First-principles data

compound	space group	theory	atomic volume [Å3/atom]
FeCuSb	P4/nmm	r²SCAN	15.9
LiMo2N3	P63/mmc	r²SCAN	9.6